Formula & Symmetry & Case & Functional & Remark & Formation energy [eV] \\
\hline
scandium oxyfluoride (ScOF) & Fddd, no. 70 & $\mathrm{V_{F}}^{×}$, vs. pure elements, 48 atoms/cell & r2SCAN+D3(BJ)-ATM & - & 6.54 \\
Ta$_2$W$_3$S$_9$Se & R3m, no. 160 & $\mathrm{V_{W}}^{×}$ (site 3 of 3), vs. pure elements, 45 atoms/cell & hybrid DFT (HSE06) & doubtful: it includes the strain energy of another functional's geometry & 6.08 \\
MgZn$_2$S$_3$ & Cmc2$_1$, no. 36 & $\mathrm{O_{i}}^{×}$, vs. pure elements, 48 atoms/cell & r2SCAN+D4 & - & -0.70 \\
In3Ga5Se8 & P3m1 & neutral Se vacancy (site 8 of 8), 64-atom cell, from the pure elements & r2SCAN+D3(BJ)-ATM & - & 2.29 \\
NbPtS$_3$Se & Pm, no. 6 & $\mathrm{V_{Pt}}^{×}$, vs. pure elements, 24 atoms/cell & PET-OMAD-S (machine-learned potential) & doubtful: it includes the strain energy of another functional's geometry & 1.58 \\
In$_2$AlN$_2$As & Imm2, no. 44 & $\mathrm{F_{i}}^{×}$, vs. pure elements, 30 atoms/cell & DFT (PBEsol) & - & -2.54 \\
RuWO$_5$ & Pmma, no. 51 & $\mathrm{V_{O}}^{×}$ (next to 2 Ru and 1 W), vs. pure elements, 28 atoms/cell & DFT (r2SCAN) & - & 3.35 \\
HFeO$_2$ & P1, no. 1 & $\mathrm{V_{O}}^{×}$ (site 4 of 4), vs. pure elements, 32 atoms/cell & r2SCAN+rVV10 & - & 4.05 \\
copper(I) tetraiodomercurate(II) (Cu$_2$HgI$_4$) & P$\bar{4}$2m, no. 111 & $\mathrm{Hg_{I}}^{×}$, vs. pure elements, 28 atoms/cell & BLYP & doubtful: it includes the strain energy of another functional's geometry & 1.81 \\
Ta4W3Mo4 & C2/m & neutral Ta-on-Mo antisite (next to 3 Mo, 2 Ta and 3 W), 44-atom cell, from the pure elements & DFT (r2SCAN) & - & -0.09 \\
UIrSi & Pnma & neutral He interstitial, 24-atom cell, from the pure elements & PBEsol+D3(BJ) & doubtful: it includes the strain energy of another functional's geometry & 2.56 \\
BaLaAuTe3 & Cmcm & neutral La-on-Au antisite, 36-atom cell, from the pure elements & r2SCAN+D3(BJ)-ATM & doubtful: it includes the strain energy of another functional's geometry & 0.01 \\